Simulation summary

- strontium hexahydroxozincate (Sr₂Zn(OH)₆) in P2₁/c, no. 14: r²SCAN electron Frohlich coupling 3.60, electron polaron binding 157 meV, electron polaron mass 0.92 m_e, hole Frohlich coupling 12.3, mean longitudinal polar phonon 41 meV
- TiZnCu₂S₄ in I4̄2m, no. 121: r²SCAN refractive indices for light polarised (across c) 3.067, refractive indices for light polarised (along c) 3.306
- Rh₄InLiO₈ in F4̄3m, no. 216, electrons in the conduction band: r2SCAN+SOC (remark: The undoped crystal's own electrons and holes change the coefficient by 10 μV/K or more up to 10¹⁸ per cm³ at 900 K, and the second set's often at heavier doping and lower temperature too. Those values hang on the gap, and on giving electrons and holes the same relaxation time. r2SCAN usually makes a gap too narrow. HSE06 gives these bands a gap of 2.36 eV) Seebeck coefficient at 900 K (doping 1e+18 per cm³) -503 μV/K, Seebeck coefficient at 900 K (doping 1e+19 per cm³) -448 μV/K, Seebeck coefficient at 900 K (doping 1e+20 per cm³) -263 μV/K, Seebeck coefficient at 900 K (doping 1e+21 per cm³) -100 μV/K
- AlPt₅P in P4/mmm, no. 123: r²SCAN superconducting temperature at other mu star (0.10) 0.00 K, superconducting temperature at other mu star (0.16) 0.00 K
- D019 Rh₃Mo, temp. 300 K: r²SCAN (remark: metallic, and in good metals electrons carry most of the heat; the lattice part leaves out scattering by electrons, so may be too high) electronic thermal conductivity by Wiedemann Franz at 300 K 37 W/(m K), lattice thermal conductivity 18 W/(m K), isotopically pure lattice thermal conductivity 21 W/(m K), lattice thermal conductivity in 100 nm grains 14 W/(m K), lattice thermal diffusivity 6.7 mm²/s, isochoric heat capacity 2.77 MJ/(m³ K), heat capacity weighted anharmonic linewidth percent of frequency 0.35
- Ir₅Sc₂SiB₂ in P4/mbm, no. 127, holes: HSE06+SOC Seebeck coefficient at 300 K (doping 1e+18 per cm³) -15 μV/K, Seebeck coefficient at 300 K (doping 1e+19 per cm³) -15 μV/K, Seebeck coefficient at 300 K (doping 1e+20 per cm³) -15 μV/K, Seebeck coefficient at 300 K (doping 1e+21 per cm³) -21 μV/K
- sodium germanate (Na₂GeO₃) in Cmc2₁, no. 36: r²SCAN refractive indices for light polarised (along a) 1.594, refractive indices for light polarised (along b) 1.601, refractive indices for light polarised (along c) 1.617 [experimental value: refractive index = 1.59 (orthorhombic, at 589 nm, single value), refractive index = 1.59 (orthorhombic, at 589 nm)]
- Ba₆Te₂Se₃S in C2/m, no. 12: r2SCAN+rVV10 mean phonon frequency (Ba) 85 cm-1, mean phonon frequency (Te) 90 cm-1, mean phonon frequency (Se) 106 cm-1, mean phonon frequency (S) 151 cm-1